Calculated properties

Hf4Co7Ge6 in Im-3m, (110) plane strained biaxially by -2.4% by PET-OMat-S (machine-learned potential) → E(ε) − E(0) 18.71 meV per atom, mean in-plane normal stress in the tension-positive convention -9.013 GPa
Co3Pd4Ni3 in Cm, -2.4% uniaxial deformation along [100] by PET-OMat-S (machine-learned potential) → E(ε) − E(0) 2.341 meV per atom, uniaxial stress (+ tensile, − compressive) -2.290 GPa
Hf3Zr4Sn in Pmm2, +4.5% uniaxial deformation along [001] by MACE-MPA-0 (machine-learned potential) → E(ε) − E(0) 11.63 meV per atom, uniaxial stress (+ tensile, − compressive) 3.720 GPa
PbCd6HgSe8 in Pm, +1.5% biaxial strain in the (001) plane by DFT-PBEsol → E(ε) − E(0) 2.290 meV per atom, mean in-plane normal stress in the tension-positive convention 0.895 GPa
WTiO4 in Cmmm, (010) plane strained biaxially by -1% by DFT-PBEsol (remark: doubtful: it includes the strain energy of another functional's geometry) → E(ε) − E(0) -2.454 meV per atom
InBP2 in P-4m2, biaxially strained by +3% in the (001) plane, cell otherwise fixed by SevenNet-0 (machine-learned potential) → E(ε) − E(0) 14.83 meV per atom, mean in-plane normal stress in the tension-positive convention 4.604 GPa
MnP-type NiSi in Pnma, -0.5% uniaxial strain along [010] by SevenNet-0 (machine-learned potential) → E(ε) − E(0) 0.024 meV per atom, uniaxial stress (+ tensile, − compressive) -0.102 GPa
In2Ga3Al3N8 in Pm, (001) plane strained biaxially by -1.5% by DFT-PBEsol → E(ε) − E(0) 6.539 meV per atom, mean in-plane normal stress in the tension-positive convention -5.792 GPa